Simulation summary

Compound & Symmetry & Method & Reflectivity at 450 nm [%] & Reflectivity at 550 nm [%] & Reflectivity at 633 nm [%] & Reflectivity at 650 nm [%] \\
\hline
HgBi2 & C2/c, No. 15 & r²SCAN+rVV10 & 78 & 85 & 86 & 86 \\
FeAl5 & Pmma, No. 51 & DFT-r2SCAN & 68 & 62 & 62 & 62 \\
Mg3Zn2Ga & P4/mmm, No. 123 & DFT-r2SCAN & 75 & 72 & 90 & 91 \\
Ti5Mo4Zn & P4/mmm & DFT-r2SCAN & 53 & 51 & 53 & 54 \\
MgNiAl3 & P21/m & DFT-r2SCAN & 66 & 64 & 64 & 64 \\
Sc2Rh5B2P & P4/mbm, No. 127 & DFT-r2SCAN & 48 & 49 & 48 & 48 \\
Ta5Ru6Ga & Immm & DFT-r2SCAN & 53 & 54 & 54 & 54 \\
YMgPd5As2 & P4/mmm & DFT-r2SCAN & 50 & 58 & 62 & 63 \\
Nb4Ru5In & P4/mmm, No. 123 & DFT-r2SCAN & 60 & 57 & 55 & 54 \\
La2Ru3 & Fdd2 & DFT-r2SCAN & 58 & 59 & 59 & 59 \\
Fe2CoSn3 & Cmmm, No. 65 & DFT-r2SCAN & 49 & 52 & 56 & 58 \\
Sc2Rh5P2 & P4/mmm, No. 123 & DFT-r2SCAN & 56 & 54 & 64 & 64 \\
MgPd15Bi4 & P4/mmm, No. 123 & DFT-r2SCAN & 65 & 66 & 66 & 66 \\
FePt2 & Cmcm, No. 63 & DFT-r2SCAN & 62 & 64 & 66 & 65 \\
TaMnRuSi & F-43m, No. 216 & DFT-r2SCAN & 57 & 56 & 53 & 53 \\
TiTa3Co2 & Fmm2, No. 42 & DFT-r2SCAN & 55 & 58 & 60 & 61 \\
FePd3 & R-3m, No. 166 & DFT-r2SCAN & 62 & 62 & 65 & 66 \\
LaMg4Si2 & P42/mnm, No. 136 & DFT-r2SCAN & 53 & 55 & 56 & 57 \\
LaNiAuAl2 & P4/nmm & DFT-r2SCAN & 49 & 47 & 54 & 54 \\
Y2MnAl3 & R-3m, No. 166 & DFT-r2SCAN & 48 & 55 & 58 & 58 \\
Pd3Au2Zn & Cmmm, No. 65 & DFT-r2SCAN & 53 & 60 & 64 & 65 \\
Ir4Ag2B3 & Amm2, No. 38 & DFT-r2SCAN & 45 & 43 & 47 & 47 \\
AuInGa & F-43m, No. 216 & DFT-r2SCAN & 80 & 70 & 61 & 59 \\
CaMg2Zn2Sn2 & R-3m, No. 166 & DFT-r2SCAN & 65 & 62 & 58 & 58 \\
TiW2Ru5B2 & P4/mbm, No. 127 & DFT-r2SCAN & 59 & 57 & 55 & 56 \\
Rb2TlTeS & P21/m & r²SCAN+rVV10 & 21 & 17 & 15 & 16 \\
Zr2Zn2Ga & P4/mbm, No. 127 & DFT-r2SCAN & 50 & 54 & 53 & 54 \\
NbMo4Cr & P4/mmm, No. 123 & DFT-r2SCAN & 57 & 61 & 62 & 63 \\
La3Mg7Ir4 & C2/m & DFT-r2SCAN & 55 & 55 & 57 & 58 \\
Li3Ga2 & R-3m, No. 166 & DFT-r2SCAN & 52 & 48 & 43 & 42 \\
LuCuSb2 & P4/nmm & DFT-r2SCAN & 49 & 47 & 49 & 49 \\
BaSrAg & I4mm, No. 107 & DFT-r2SCAN & 41 & 53 & 64 & 63 \\